DFT results

MgCdTe2 in R3m was studied in r2SCAN+rVV10, where its lattice thermal conductivity along the most conductive direction at 300 K (BTE, r2SCAN) equals 6.07 W/(m K).

Within r2SCAN, Ag3Mg2Ba in Cmcm is found to have a G-modulus of 14 GPa and a modulus of elasticity in tension of 39 GPa.

wurtzite LiCl was studied in Meep, on r2SCAN+rVV10 with the gap of HSE06, where its efficiency η of a metalens zone (λ = 365 nm) equals 23.1 %.

The (100) surface of Cu2SnSe2S in Cmc21 was studied in r2SCAN, where its ionization potential (IP) equals 4.87 eV.

Within an independent-particle absorption spectrum (r2SCAN+U, shifted to HSE06's gap), V2TiO4 in Fd-3m (gap: HSE06, wavelength: 589, thickness: 30) is found to have a theoretical absorption onset relative to the band gap of 0.11 eV, a refractive index at a wavelength of 589 nm of 2.99 and a refractive-index anisotropy at 589 nm of 0.122.

Within Boltzmann equation in r2SCAN, GaSr2SbO6 in R-3 (temperature: 300) is found to have an average lattice thermal conductivity at 300 K from the Boltzmann transport equation with r2SCAN of 2.71 W/(m K), a lattice thermal conductivity along the least conductive direction at 300 K (r2SCAN) of 2.57 W/(m K), a κ_L anisotropy (max/min) at 300 K from the r²SCAN phonon BTE of 1.16, an average relative linewidth ⟨Γ/ω⟩ at 300 K from the r2SCAN phonon Boltzmann equation of 3.86 % and a relative coherence contribution to the lattice thermal conductivity at 300 K (BTE, r2SCAN) of 19.82 %.

BiScTe3 in R3m was studied in HSE06, where its theoretical smallest direct gap equals 1.55 eV, its density equals 6.42 g/cm^3 and its E_compound − E_competing phases equals 27 meV/atom.

Within Boltzmann equation in r2SCAN+rVV10, with In's mass set to 7, chalcopyrite InLiTe2 (temperature: 300, mass of: In, mass: 7.0) is found to have a relative coherence contribution to the lattice thermal conductivity at 300 K (BTE, r2SCAN, one element's mass changed) of 1.92 %, a four-phonon scattering fraction for heat-carrying modes at 300 K from the Boltzmann transport equation with r2SCAN and an altered atomic mass for one element of 20.6 %, a phonon mean free path at 50% cumulative lattice thermal conductivity at 300 K (BTE, r2SCAN, one element's mass changed) of 104.4 nm, an a-axis lattice thermal conductivity κ_lat at 300 K with mass substitution on one element (r2SCAN, phonon BTE) of 4.88 W/(m K), a b-axis lattice thermal conductivity at 300 K (BTE, r2SCAN) with the atomic mass of one element changed of 4.88 W/(m K) and a r²SCAN Boltzmann transport lattice thermal conductivity κ_lat along c at 300 K with an artificial mass for one element of 6.43 W/(m K).

BaU2O7 in I41/amd was studied in r2SCAN, where its density equals 7.84 g/cm^3, its E_compound − E_competing phases equals -13 meV/atom and its E_coh equals 6.66 eV atom⁻¹.

PtSe in P4_2/mmc was studied in r2SCAN, where its K_0 equals 118 GPa.

Within strained cells' stresses (r2SCAN+rVV10), Cd3ZnS4 in P-43m is found to have a longitudinal elastic stiffness given to AMSET of 93 GPa.

cubic GaAs was studied in ensemble Monte Carlo (on r2SCAN's valleys corrected by HSE06), where its average electron velocity over the first 50 nm at 100 kV/cm equals 5.53 10⁷ cm/s and its electron drift velocity under an applied field of 100 kV/cm equals 0.75 10⁷ cm/s.

MgB2O4 in C2/c was studied in HSE06, where its theoretical smallest direct gap equals 9.12 eV.

Bi2ZnZr6 in P-62m was studied in linear response in PBEsol, with spin-orbit coupling, where its electron-phonon coupling constant λ including spin-orbit coupling equals 0.21.

WLiNa3O5 in P-1 was studied in r2SCAN, where its density equals 4.98 g/cm^3, its E_compound − E_competing phases equals -2 meV/atom and its E_coh equals 4.93 eV atom⁻¹.

Zn5MgCa12 in Immm was studied in r2SCAN, where its E_f equals -0.14 eV atom⁻¹.

Sc3SeS2 in P63/mmc (spin-orbit: if heavy) was studied in r2SCAN, where its phonon-limited resistivity at 300 K along the most conductive direction (r2SCAN, with any spin-orbit correction) equals 55.50 uOhm cm, its ρ_max/ρ_min over directions (r2SCAN, SOC-corrected where applicable) equals 1.02, its electrical resistivity due to phonon scattering at 77 K in the Ziman approximation, using r2SCAN with any correction for spin-orbit interaction equals 8.04 uOhm cm, its phonon-limited temperature coefficient of resistivity α (300 K) equals 0.369 % per K, its Drude relaxation time at 300 K (r2SCAN, with any spin-orbit correction) equals 6.0 fs and its Drude plasma energy at the r2SCAN level, with any correction for the spin-orbit interaction equals 3.79 eV.

Within r2SCAN, a (110) slab of orthorhombic Mo2C is found to have a vacuum work function of 3.80 eV. As measured, Mo2C (phase not stated) has a work function of 4.74 eV.

Cd4RbP3 in R-3m was studied in r2SCANh, where its average volume per atom equals 25.3 Å^3/atom.

TmMgGa in P-62m was studied in r2SCAN (remark: 4f moments left out), where its magnetic moment per atom equals 0.00 μB per atom.

Within r2SCAN, AlNb8C4 in C2/m is found to have an intrinsic resistivity at 300 K of 82.0 uOhm cm.

Within r2SCAN, Ti3Pt2Zn in Pmma is found to have a max. atomic moment of 0.71 Bohr magnetons, a magnetisation μ_0M of 0.00 T, an absolute DOS spin polarization at E_F of 0.00 % and an energy of the lowest non-ferromagnetic order relative to the ferromagnetic state of -17 meV per magnetic atom.

Within r2SCAN+rVV10, Sn2InI5 in I4/mcm is found to have a G-modulus of 10 GPa and a modulus of elasticity in tension of 24 GPa.

Within r2SCAN+rVV10, AlIn2AsSe3 in Cm is found to have a magnetic moment per atom of 0.00 μB per atom.